First-principles data

## hydroxylated (-111) face of monoclinic-phase ZrO2 bearing 4.5 bridging OH groups per square nanometer, N atom (in C4H12HfN2; bonded to 2 C and Hf, and to Zr of the surface) of the adsorbed product of the step O-H* + O-Hf(NMe2)3* → (O)2Hf(NMe2)2* + HNMe2 (earlier: Hf(NMe2)4 binds at O-H and loses NMe2 as HNMe2), coverage 0.75 per nm²
r²SCAN ΔSCF on r²SCAN+rVV10 geometries results
remark: its lab check passed, but had no case like this; the product may have lower forms
BE(N 1s) relative to E_vac of the surface prior to adsorption (single-line experimental calibration): 402.59 eV

## an extra Re atom in amorphous NbN, relaxed from the largest voids, mean over sites
r2SCAN results
remark: not checked against measurements; a learned potential made the glass; the glass settled further at some sites
solution energy relative to bulk Re: 1.44 eV

## Mo3Si (Pm-3n, no. 223), added Sn atom, having taken the site of one Si, which it pushed off
r2SCAN results
Sn Bader charge: -0.31 e
magnetic moment on the Sn atom: 0 Bohr magnetons
relaxation volume: 28.5 Å3
shortest tin-molybdenum distance: 2.78 Å

## β-Si3N4(0001) surface with 6.0 NH2 and 6.0 NH groups per nm², Ni atom (in C3NiO3; bonded to 3 C, and to N of the surface) of the adsorbed product of the step Ni(CO)4 → Ni(CO)3* + CO, coverage 0.67 per nm²
HSE06 ΔSCF on r²SCAN+rVV10 geometries results
remark: its lab check passed, but had no case like this; its calibration, in a metal, may not carry over; the product may have lower forms; less sure for a transition metal in a compound
BE(Ni 2p3/2) relative to E_vac of the surface prior to adsorption (single-line experimental calibration): 858.78 eV

## MoP (P-6m2, no. 187), vacancy-mediated migration of Sn, on P's site, paired with a vacancy of P
r2SCAN results
Bader charge of Sn in the lowest-energy configuration: 0.06 e
Sn magnetic moment in the lowest-energy configuration: 0 Bohr magnetons
ground-state relaxation volume: 4.7 Å3
shortest Sn-Mo distance in the lowest-energy state: 2.61 Å
shortest Sn-P distance in the lowest-energy state: 3.13 Å

## bare rutile TiO2(110), reaction Ti* + SiBr4(g) → [1 Si in Ti's place]* + TiBr4(g) at a top Ti atom (originally bonded to 5 O), 1.15 nm² cell
HSE06-D3(BJ)//r²SCAN+rVV10 results
remark: not checked against measurements; sensitive to the slab's thickness
reaction energy of the conversion: -0.15 eV

## equilibrium [Ce(HSO4)(H2O)8]³⁺ ⇌ [Ce(SO4)(H2O)7]²⁺ + H2O + H⁺ in aqueous solution, ligand, in any protonation state: sulfate
r²SCAN-D4/SMD//B3LYP-D4 with no outer waters and a literature proton hydration energy results
remark: the same calculation in ωB97M-V/SMD missed its lab check; the method's mean absolute error on like measurements is 4.0 log units
acid dissociation constant (pKa) at 25 °C: -13.7

## Ni3Si (Pm-3m, no. 221), vacancy-mediated migration of Pd, on Ni's site, paired with a vacancy of Ni
r2SCAN results
remark: not checked against measurements; an upper bound; activation energies built on it missed their lab check
activation energy for migration in three dimensions: 1.23 eV
highest saddle-point energy for solute jumps, relative to the most stable solute–vacancy pair: 0.90 eV

## H-covered 4H-SiC(11-20), reaction AlCH3(g) + H* → AlH(CH3)* (insertion in a surface bond) at a surface Si atom, 1.07 nm² cell
transition-state theory on HSE06-D3(BJ)//r²SCAN+rVV10 with a ωB97M-V cluster correction results
remark: not checked against measurements
log10(r/s⁻¹) per free site from the gas at 1 Torr and 1100 °C: -0.2
log10(r/s⁻¹) per free site from the gas at 1 Torr and 1350 °C: 0.3
log10(r/s⁻¹) per free site from the gas at 1 Torr and 1600 °C: 0.8
log10 surface reaction rate constant (s⁻¹, from the adsorbed state, 1100 °C): 7.0
log10 surface reaction rate constant (s⁻¹, from the adsorbed state, 1350 °C): 7.7
log10 surface reaction rate constant (s⁻¹, from the adsorbed state, 1600 °C): 8.3

## the aqueous cleavage of the Si-Si bond of Si(OH)3-SiF3 (a cluster model of silicon) by HF2⁻, 3 further explicit waters, etchant at 1 mol/L, associative path
LC-ωPBE-D3(BJ)/SMD//B3LYP-D4 results
remark: this method missed its lab check
relative Gibbs energy of the post-reaction complex (25 °C, separated reactants as zero): -97.8 kJ mol⁻¹

## TaSi2 (P6222), P migration by the interstitial mechanism, on the way P takes a site of Si and pushes that atom out, at the highest saddle for diffusion in three dimensions, P next to 4 Si and 3 Ta, host Si displaced off the lattice sites
r2SCAN results
remark: rough, from a coarse k-mesh
relaxation volume: 15.4 Å3

## Ge(111) whose top-layer Ge atoms each carry one H, etch step (*Ge)3GeBr + HCl(g) → (*Ge)2GeBrCl + *GeH (HCl breaking the Ge-Ge back bond), 1.25 nm² cell
rev-vdW-DF2//r²SCAN+rVV10 results
remark: not checked against measurements
E_ads before reaction (negative = bound): -0.22 eV
reaction energy from the separated reactants to the product: 0.57 eV

## GaSb (F-43m) with Sn on 3.12% of the Ga sites (5.5×10²⁰ cm⁻³), periodic array of neutral dopants, at the undoped r2SCAN+rVV10 lattice, no spin-orbit coupling
LAK on r²SCAN geometries results
remark: not checked against measurements
band velocity at the Fermi surface normalized to the undoped band's (corrected for the dopant array's band folding): 0.98
band-unfolding weight on the Fermi surface: 89 %
relative Sn weight in the band's Fermi-surface states: 5.3 %
projection of the pristine host band onto the atom the dopant replaces, at the Fermi surface: 1.5 %

## reaction TiI4* → TiI3* + I* on Al-terminated γ-TiAl(110) precovered with 3.7 CH3CH(CH2)CH3 per nm², 1.37 nm² cell
optB88-vdW//rev-vdW-DF2 results
remark: the same calculation in rev-vdW-DF2 missed its lab check on clean surfaces' barriers; the surface itself rearranges; an adsorbed state may be short-lived; the layer rearranges into a higher form than its reference, and a lower one may exist; may include a further rebuilding of the surface; DFT didn't follow the whole path
activation energy from the adsorbed reactant: 1.56 eV

## gaseous HfCp2H, name: bis(cyclopentadienyl)hydridohafnium
G0W0@ωB97X-D3(BJ)//ωB97X-D3(BJ) results
remark: not checked against measurements
vertical ionization energy from occupied level 7 (counted from the HOMO, degenerate levels as one): 13.8 eV
vertical ionization energy from occupied level 8 (counted from the HOMO, degenerate levels as one): 13.9 eV
vertical ionization energy from occupied level 9 (counted from the HOMO, degenerate levels as one): 17.6 eV
vertical ionization energy from occupied level 10 (counted from the HOMO, degenerate levels as one): 18.1 eV
vertical ionization energy from occupied level 11 (counted from the HOMO, degenerate levels as one): 22.6 eV
vertical ionization energy from occupied level 12 (counted from the HOMO, degenerate levels as one): 26.9 eV

## the reaction Al(hfac)Cl2* → AlCl2* + hfac* on Al/Cu-terminated θ-CuAl2(101), hfac: hexafluoroacetylacetonate
RPBE//rev-vdW-DF2 results
remark: the surface itself rearranges; DFT didn't follow the whole path; the reactant is unbound in this method, so this means little
activation energy from the adsorbed reactant: 1.01 eV

## bare, unpassivated NiSi(010) (space group No. 62, Pnma setting, b shortest), C atom (bonded to 3 C and Ru) of intact adsorbed Ru(EtCp)2, coverage 0.44 per nm²
PBEsol ΔSCF on r²SCAN+rVV10 geometries results
remark: its lab check passed, but had no case like this; the thin slab distorts; the surface is metastable, as it has a lower form; partly dissociated, with a bond stretched by over 18%
C 1s core-level binding energy relative to E_F (calibrated against one experimental peak): 284.86 eV

## TaN (Fm-3m), free-standing 2.92 nm thick (111) film, 23 atomic layers, both faces Ta-terminated, 300 K, current along [1-21]
r2SCAN results
remark: not checked against measurements
conductance per unit width in the ballistic limit: 34.8 G₀/nm
specific ballistic conductance G_b/A: 0.923 ×10¹⁵ S/m²
area-normalized ballistic conductance relative to bulk: 0.558
σ/σ_bulk (same constant τ): 0.396

## gas-phase oxidative addition Ir(EtCp)(CO) + CH3OH → IrH(CH3O)(EtCp)(CO)
ωB97M-V//ωB97X-D3(BJ) results
Eckart transmission coefficient at 100 °C for the highest-energy transition state of the singlet path: 1
Eckart transmission coefficient at 200 °C for the highest-energy transition state of the singlet path: 1
Eckart transmission coefficient at 300 °C for the highest-energy transition state of the singlet path: 1
Eckart transmission coefficient at 400 °C for the highest-energy transition state of the singlet path: 1

## zinc-blende AlAs (F-43m, no. 216), Sn_Al, in its lowest form at each charge
r2SCAN results
remark: not checked against measurements
trace of the relaxation volume tensor for q = +1, E_F at the VBM: 9.9 Å3
trace of the relaxation volume tensor for q = +1, E_F at the CBM: 6.8 Å3
strain derivative of the defect formation energy, dE_f/dε, for biaxial tension in the (001) plane, q = +1, E_F at the VBM: -49 meV/%
formation energy change per unit tensile strain under [110] uniaxial stress, q = +1, E_F at the valence band maximum: -24 meV/%

## amorphous indium gallium oxide with an atomic In:Ga ratio of 1:1, O atom (bonded to 3 In and 1 Ga; 2.54 Å from the defect) at interstitial H (charge +1; as a hydroxyl; nearest metals Ga at 2.4 Å, Ga at 2.5 Å, In at 2.6 Å, In at 2.6 Å and In at 2.7 Å)
LAK on r²SCAN geometries results
remark: such values missed their lab check; a learned potential made the glass; the sign means little, as η is near 1
NQCC C_Q for ¹⁷O: -2.35 MHz

## amorphous Ta2O5 with 4.7 OH groups/nm², N atom (in C4H14N2OZr; bonded to H, 2 C and Zr; donating an H bond to O) of the adsorbed product of the step O-Zr(NMe2)3* + H2O → O-Zr(NMe2)2(OH)* + HNMe2 (earlier: Zr(NMe2)4 binds at O-H and loses NMe2 as HNMe2), coverage 0.79 per nm²
r²SCAN+rVV10 results
remark: one small patch, and a learned potential made the glass; the surface is metastable, as it has a lower form; one NMe2 had taken a further hydrogen beforehand, which the equation doesn't show; the product may have lower forms
N–H bond length: 1.03 Å
N–C bond length: 1.48 Å
N–Zr bond length: 2.35 Å
r(H···O) as hydrogen-bond donor: 2.00 Å
Δz above the uppermost heavy atom of the adsorbate-free surface: 0.4 Å

## hydroxylated wurtzite ZnO(0001), with 5.6 bridging OH per nm², surface Zn atom (bonded to 3 O, and to N of the adsorbate; 1.1 Å below the adsorbate-free surface's top heavy atom) beside the adsorbed product of the step O-H* + In(NMe2)3 → O-In(NMe2)2* + HNMe2, coverage 0.92 per nm²
r²SCAN on r²SCAN+rVV10 geometries results
remark: the slab has an unscreened polarization field; the product may have lower forms; less sure, as electrons probably drifted into a level that the hole pulls down
Zn Bader charge (core-hole state, incl. hole charge): 1.79 e

## rutile GeO2, Si_Ge–Al_Ge complex, charge -1
r2SCAN results
remark: such values missed their lab check
initial-state ΔE_B(Ge 2p), defective minus perfect crystal, for a single atom 4.3 Å from the defect centre (lower signed value of 2 site types there): -0.43 eV
Ge 2p BE shift vs. defect-free bulk in the initial-state approximation (single atom 4.3 Å from the defect centre, higher-valued of 2 environments at this distance): -0.17 eV